Calculated properties

| Compound | Space group | Method | Remark | Result |
|---|---|---|---|---|
| HfIrSi | Pnma, #62 | the RPA on formation and cohesion (on r2SCAN's orbitals) | - | formation energy by the RPA -1.05 eV per atom; cohesive energy by the RPA 7.07 eV per atom |
| La2Sn2Te | I4/mmm, #139 | the RPA on formation and cohesion (on r2SCAN's orbitals) | from white Sn | formation energy by the RPA -1.12 eV per atom |
| full-Heusler ScNi2Sn | - | the RPA on formation and cohesion (on r2SCAN's orbitals) | from white Sn | formation energy by the RPA -0.58 eV per atom |
| Ru2B3 | P6_3/mmc, #194 | the RPA on formation and cohesion (on r2SCAN's orbitals) | - | formation energy by the RPA -0.31 eV per atom; cohesive energy by the RPA 6.29 eV per atom |
| B3O3N | Cm, #8 | the RPA on formation and cohesion (on r2SCAN's orbitals) | - | formation energy by the RPA -2.15 eV per atom; cohesive energy by the RPA 6.28 eV per atom |
| CaSc2O4 | Cmcm, #63 | the RPA on formation and cohesion (on r2SCAN's orbitals) | - | formation energy by the RPA -3.69 eV per atom; cohesive energy by the RPA 6.44 eV per atom |
| TiRh4Al3 | P4/mmm, #123 | the RPA on formation and cohesion (on r2SCAN's orbitals) | from hcp Ti | formation energy by the RPA -1.04 eV per atom |
| Au3GaO4 | P-1, #2 | the RPA on formation and cohesion (on r2SCAN's orbitals) | - | formation energy by the RPA -0.61 eV per atom; cohesive energy by the RPA 3.41 eV per atom |